Computed values

With r2SCAN+rVV10, we obtain for a Si atom (bonded to H and 3 N, and to O of the surface) of intact adsorbed SiH(NMe2)3 on clean monoclinic HfO₂(1̄11) surface (adsorption density 0.76 nm⁻²) a d(Si–H) of 1.57 angstrom, a smallest bond length d(Si–N) of 1.75 angstrom, a d_max(Si–N) of 1.91 angstrom, an adsorbate–substrate bond distance d(Si–O) of 1.76 angstrom and a height along the surface normal, measured from the adsorbate-free slab's topmost heavy atom of 1.2 angstrom.